NH2/H-terminated GaN(10-10) (one NH2 per surface Ga, one H per surface N), etch step *Ga + *NH2 + HF(g) + HF(g) → *Ga-F + HF(g) + NH3(g) (HF turning NH2 into NH3, with a second HF as the proton's relay), 0.99 nm² cell | r2SCAN+rVV10 (remark: the saddle covers only a later part of the step; the saddle covers only part of the step; so low a frequency is only rough) | lower bound on the transition state's imaginary frequency 59 cm-1
ionizing electron–TaF4(OH) collision producing TaF4 + OH⁺ + 2e in the gas phase | CCSD(T)//ωB97X-D3(BJ) (remark: not checked against measurements) | thermochemical threshold energy at 0 K 17.94 eV
4H-silicon carbide, Ti_Si–C_i center, 4H polytype, charge -1, spin 1/2, on the quasi-cubic site of Si, about Cs symmetry, nucleus: C with 1 C at 1.38 Å, 2 Si at 1.80 to 1.81 Å and 1 Ti at 2.08 Å, 1.38 Å from the atom with the most spin | PBEsol on HSE06 geometries | isotropic ¹³C hyperfine coupling a -10.6 MHz | axial ¹³C hyperfine coupling b (A∥ = a + 2b) 7.85 MHz | net spin on the atom (in its Voronoi cell) 0.074 electrons
a single Cl adatom on Rh(110) | RPBE (remark: not checked against measurements) | adsorption energy from the free atom (negative if bound) -3.213 eV
TiO2 (P42/mnm), rutile-type structure, in shear on (001) along [010], other stresses relaxed | r²SCAN (remark: past the first instability in r2SCAN) | shortest Ti-O distance (among the unstrained crystal's neighbours, at the highest stress) 1.88 Å | longest Ti-O distance (among the unstrained crystal's neighbours, at the highest stress) 2.09 Å
RhAl (rhodium aluminide) (Pm-3m), bismuth diffusion by exchange with a vacancy, on Al's site, paired with a vacancy of Al | RPBE on r2SCAN geometries (remark: the same calculation in r2SCAN missed its lab check; an upper bound) | activation energy of diffusion at a fixed vacancy concentration 1.26 eV
CaF2 (calcium fluoride) (Fm-3m), In_i center, in the lowest form on its migration path | PBEsol (remark: depends on the cell's size; a rival form or path lies close; not checked against measurements) | relaxation volume (charge +1, Fermi level at the valence band top) 31.1 Å³ | relaxation volume (charge +1, Fermi level at the conduction band bottom) 41.9 Å³
HfSiO4 (hafnium silicate) (I4_1/amd), Ge_Hf center, net spin 1 μB at charge -1 and 0 μB at charge -2 | DD-r2SCAN (remark: one charge is never the lowest (negative U); other motions may carry the capture; such barriers missed their lab check, and real ones can be far lower) | Marcus capture barrier (hole capture at charge -2) 1.55 eV
reaction CHCHCC* → C2H2* + C2* on Al/Cu-terminated η2-CuAl(001) (axes b < c < a) | optB88-vdW//rev-vdW-DF2 (remark: the same calculation in rev-vdW-DF2 missed its lab check) | activation barrier from the adsorbed reactant 1.11 eV
ML WSe2 atop polar ML CuBiP2Se6, 2×2 on 1×1 cells, the polar layer strained to fit, the polar layer's dipole towards WSe2, which lies on its side with the Cu | HSE06 on r2SCAN+rVV10 geometries (remark: not checked against measurements) | valence band maximum relative to the vacuum above (at K in the supercell's folded zone) -5.488 eV | share of the valence band maximum on layer 1 from the bottom 0.00 % | share of the valence band maximum on layer 2 from the bottom 100 % | conduction band minimum relative to the vacuum above (at Γ in the supercell's folded zone) -3.783 eV | share of the conduction band minimum on layer 1 from the bottom 97 % | share of the conduction band minimum on layer 2 from the bottom 3 %
β-Si3N4 (P63/m), interstitial Na, charge +1, no free-carrier scattering, 1e20 defects/cm³, averaged over directions | r2SCAN + T-matrix and Boltzmann transport (remark: this method missed its lab check on dopants that give free carriers; the defect's scattering is probably a little low; this method makes the pure crystal's conductivity far too high; rough, as an atom is too loosely held to be harmonic) | lattice thermal conductivity at 200 K 232 W/(m K) | lattice thermal conductivity at 400 K 108 W/(m K) | lattice thermal conductivity at 600 K 69.4 W/(m K)
indium gallium oxide (amorphous, 1 In per 1 Ga), defect-free | LAK ΔSCF on r2SCAN geometries (remark: such values missed their lab check; a learned potential made the glass) | change in the mean binding-energy difference O 1s less Ga 2p (relative to crystalline β-Ga2O3, mean over 8 quenched samples) -0.30 eV | change in the mean binding-energy difference O 1s less Ga 2p (relative to crystalline β-Ga2O3, lowest of 8 quenched samples) -0.40 eV | change in the mean binding-energy difference O 1s less Ga 2p (relative to crystalline β-Ga2O3, highest of 8 quenched samples) -0.17 eV | scatter (1σ) of the change in the mean binding-energy difference O 1s less Ga 2p (over 8 quenched samples) 0.08 eV | change in the mean binding-energy difference O 1s less In 3d (relative to crystalline In2O3, mean over 8 quenched samples) 0.10 eV | change in the mean binding-energy difference O 1s less In 3d (relative to crystalline In2O3, lowest of 8 quenched samples) 0.01 eV
C-type yttria, Al_Y center, on the Y site with 6 O neighbours at a mean 2.28 Å, net spin 0 μB at charge 0 and 1 μB at charge -1 | HSE06 (remark: such values missed their lab check) | relaxation energy (charge 0, from the geometry of charge -1) 1.29 eV | Huang Rhys factor (charge 0, from the geometry of charge -1) 34 | effective phonon energy (charge 0, along the 0/-1 configuration coordinate) 33 meV | effective phonon energy (charge -1, along the 0/-1 configuration coordinate) 33 meV
Ga2O3 in the amorphous state, 14 O atoms (those within 4 Å of the defect) at an O vacancy (charge 0; the missing O was bonded to 3 Ga; nearest metals Ga at 1.6 Å, Ga at 1.7 Å, Ga at 1.8 Å, Ga at 3.2 Å and Ga at 3.4 Å) | r²SCAN (remark: not checked against measurements; a learned potential made the glass) | mean initial-state O 1s binding-energy shift (relative to the same atoms without the defect) -0.01 eV
amorphous Ga-Zn oxide (Ga:Zn = 1:5), O atom (bonded to 2 Ga and 1 Zn; 3.57 Å from the defect) at an O vacancy holding one H (charge +1; as H on metal; the missing O was bonded to 2 Ga and 1 Zn; nearest metals Ga at 1.9 Å, Ga at 2.0 Å, Zn at 2.6 Å, Zn at 3.0 Å and Zn at 3.4 Å) | r²SCAN (remark: not checked against measurements; a learned potential made the glass; without the cell's charged background, about 0.2 eV higher per unit of positive charge; with the core hole its sign may differ) | initial-state O 1s binding-energy shift (relative to its element's mean in the defect-free film) 0.15 eV | initial-state O 1s binding-energy shift (relative to the same atom without the defect) 0.14 eV
InGaZnO4 in the amorphous state, Ga atom (bonded to 4 O; to 5 O without the defect; 3.93 Å from the defect) at an O vacancy with one H 2.3 Å away (charge -1; as H on metal; the missing O was bonded to 3 In and 1 Ga; the metals nearest to the vacant site are In at 1.9 Å, In at 1.9 Å, Ga at 2.1 Å, In at 2.6 Å and Ga at 3.6 Å) | r²SCAN (remark: not checked against measurements; a learned potential made the glass; it may ionize in a larger cell; metals trap two of the electrons, and in HSE06 such forms are almost never as stable as charge +1; without the cell's charged background, about 0.2 eV higher per unit of positive charge; with the core hole its sign may differ) | initial-state Ga 1s binding-energy shift (relative to its element's mean in the defect-free film) -0.42 eV | initial-state Ga 1s binding-energy shift (relative to the same atom without the defect) -0.30 eV
InP (F-43m), Mn on In's site at the intrinsic stacking fault on (111), charge -1 | r2SCAN (VASP) | Bader charge of Mn (on the site nearest the fault plane) 1.0 e | shortest Mn-P distance (on the site nearest the fault plane) 2.462 Å | displacement of Mn off its site (on the site nearest the fault plane) 0.01 Å | Bader charge of Mn (far from the fault) 1.0 e | shortest Mn-P distance (far from the fault) 2.459 Å | displacement of Mn off its site (far from the fault) 0.01 Å
OH-terminated SiO2(101) (α-cristobalite, single silanols, 4.9 OH nm⁻²), etch step (*O)2SiCl2 + HCl(g) → (*O)SiCl3 + *OH (HCl breaking the Si-O back bond; once the site has reacted with 1 HCl), 1.63 nm² cell | HSE06-D3(BJ)//r2SCAN+rVV10 with a CCSD(T) cluster correction (remark: not checked against measurements) | adsorption energy before reaction (negative if bound) -0.43 eV | reaction energy (from the separated reactants to the product) 0.84 eV
Mo(110)–amorphous Al2O3–Mo(110) junction with O added at an areal density of 6.2 nm⁻², O atom (bonded to 3 Al at 1.76 to 2.01 Å; 3.5 Å from the defect's centre; 3.5 Å into the amorphous Al2O3 from the electrode's outer plane) at La on Al's site (2.4 Å into the amorphous Al2O3 from the electrode's outer plane) in a stack | PBEsol ΔSCF on r2SCAN geometries (remark: atoms' shifts narrowly missed their lab check; one small model of the interface; the stack has a lower, rebuilt form) | core-level O 1s binding-energy shift (relative to the same atom without the defect) -0.37 eV | initial-state part of the O 1s shift (relative to the same atom without the defect) -0.43 eV | final-state (screening) part of the O 1s shift (relative to the same atom without the defect) 0.06 eV
reaction Mo(cyclo[CCHCHCHCH])(Cp)* → Mo(Cp)* + cyclo[CCHCHCHCH]* on Si-terminated Mo5Si3(110) | r2SCAN+rVV10//rev-vdW-DF2 (remark: the same calculation in rev-vdW-DF2 missed its lab check) | activation barrier from the adsorbed reactant 0.98 eV
α-Al2O3 (R-3c), Y on Al's site next to a vacancy of O, charge -1, spin 1/2, about C1 symmetry, nucleus: Al with 5 O at 1.87 to 2.05 Å, 3.03 Å from the atom with the most spin | DD-PBE0 on HSE06 geometries (remark: the isotropic part lacks core polarization) | isotropic ²⁷Al hyperfine coupling a -92.7 MHz | axial ²⁷Al hyperfine coupling b (A∥ = a + 2b) -3.66 MHz
additional C atom in a-Ti42C17N41, mean over cells, without zero-point energy | r²SCAN (remark: not checked against measurements; an unconverged hop may be higher; the glass itself settled at a saddle, which makes this unsure; one hop may have a higher saddle; exchange with the host's own atoms wasn't searched, and may be easier; for H in metallic glasses such barriers are mostly above the measured ones; a learned potential made the glass) | activation energy of permeation (per atom, from diamond) 3.26 eV
zinc-blende aluminum phosphide (F-43m), B_i center, charge +1, no free-carrier scattering | HSE06 (partly with r2SCAN force constants) + T-matrix and Boltzmann transport (remark: the same calculation in r2SCAN missed its lab check on dopants that give free carriers; the defect's scattering is probably a little low; from a small supercell, whose images affect the defect strongly) | lattice thermal conductivity at 300 K (1e17 defects/cm³) 105 W/(m K) | lattice thermal conductivity at 300 K (1e18 defects/cm³) 102 W/(m K) | lattice thermal conductivity at 300 K (1e19 defects/cm³) 86.2 W/(m K) | lattice thermal conductivity at 300 K (1e20 defects/cm³) 47.5 W/(m K) | lattice thermal conductivity at 300 K (1e21 defects/cm³) 17.4 W/(m K)
Bi diffusion along the coincidence interface of Rh(111) with Al-terminated α-Al2O3(0001), matched at 3:1 surface cells, rotated by 30°, Al2O3 strained by -2.2% and -2.2% | r²SCAN (remark: this method missed its lab check; an idealized interface; the cell's two interfaces act on each other across the thin layer) | activation energy including any defect formation (along [-101]) 2.31 eV | activation energy including any defect formation (along [1-21]) 2.31 eV | activation energy in the easiest direction minus the bulk's -0.87 eV | activation energy in the easiest direction minus the bulk's, plus the segregation energy -2.20 eV
protonolysis reaction GaH2(CH3)(g) + H2(g) → GaH3(g) + CH4(g) | ωB97M-V//ωB97X-D3(BJ) (remark: this method missed its lab check on activation energies) | activation enthalpy at 298 K (from separated reactants, singlet path) 132.6 kJ/mol
ligand redistribution RhCl(CO)2(g) + SiF4(g) → RhF(CO)2(g) + SiClF3(g) | ωB97X-D3(BJ) | Rh-Cl distance (reacting bond in the first reactant) 2.24 Å | Rh-Cl Mayer bond order (reacting bond in the first reactant) 0.84 | Hirshfeld charge on the Rh in the first reactant 0.27 e | Si-F distance (reacting bond in the second reactant) 1.57 Å | Si-F Mayer bond order (reacting bond in the second reactant) 1.20 | Hirshfeld charge on the Si in the second reactant 0.69 e
step in which adsorbed CHC(O)CC(O)O and adsorbed O react to give adsorbed CC(O)CC(O)O and adsorbed OH on Ir(100) | harmonic transition-state theory on RPBE//rev-vdW-DF2 (remark: a lower minimum lies just before the saddle) | log10 of the forward rate constant in s⁻¹ (200 °C, per site at unit coverages) 6.0 | log10 of the forward rate constant in s⁻¹ (300 °C, per site at unit coverages) 7.2 | log10 of the forward rate constant in s⁻¹ (400 °C, per site at unit coverages) 8.1
ordered Hf0.5Zr0.5O2 (Pc), C_O–Sr_Hf center, polar orthorhombic phase, Hf and Zr in alternate (001) planes, charge -1, spin 1/2, on the O site with 2 Hf and 1 Zr at a mean 2.11 Å, about C1 symmetry, nucleus: Zr with 7 O at 2.05 to 2.30 Å, 3.55 Å from the atom with the most spin | DD-PBE0 on HSE06 geometries (remark: the isotropic part lacks core polarization) | axial ⁹¹Zr hyperfine coupling b (A∥ = a + 2b) -1.31 MHz
shorted capacitor of polar (Pca21) ZrO2 (001) on Ti-ended TiN(111) and under Mo(110), 8 cation planes thick, rock-salt TiN and bcc Mo strained to fit the film, abrupt single-domain model, polarization counted from cubic fluorite, polarized away from the top interface | r2SCAN+rVV10 (remark: not checked against measurements; a band edge is near the Fermi level in r2SCAN+rVV10, so carriers may spill into the film) | out-of-plane electric field in the film (negative if it opposes the polarization) -6.3 MV/cm
amorphous In-Ga-Zn oxide (In:Ga:Zn = 3:1:2), O atom (bonded to 2 In, 1 Ga and 1 Zn; 2.82 Å from the defect) at interstitial H (charge -1; as a hydroxyl; nearest metals Ga at 2.3 Å, Zn at 2.5 Å, In at 2.6 Å, In at 2.8 Å and Zn at 2.8 Å) | LAK on r2SCAN geometries (remark: such values missed their lab check; a learned potential made the glass; it may ionize in a larger cell; metals trap two of the electrons, and in HSE06 such forms are almost never as stable as charge +1) | quadrupole coupling C_Q of ¹⁷O -1.15 MHz
In-substituted diamond (Fd-3m, In/(In+C) = 1.56%, In content 2.8×10²¹ cm⁻³), periodic array of neutral dopants, at the undoped r2SCAN lattice, no spin-orbit coupling | HSE06 on r2SCAN geometries (remark: not checked against measurements; one dopant per cell can't show mixed charge states) | number of free carriers per dopant in the host's bands 0.00
SiGe (F-43m) with Zn on 1.56% of the Si sites (3.7×10²⁰ cm⁻³), ordered alloy, periodic array of neutral dopants, at the undoped r2SCAN lattice, no spin-orbit coupling | TASK on r2SCAN geometries (remark: not checked against measurements) | shift on doping of the lowest level into which the valence band edge splits -0.412 eV | spectral weight of the lowest level into which the valence band edge splits 21 % | shift on doping of the second-lowest level into which the valence band edge splits 0.203 eV | spectral weight of the second-lowest level into which the valence band edge splits 78 %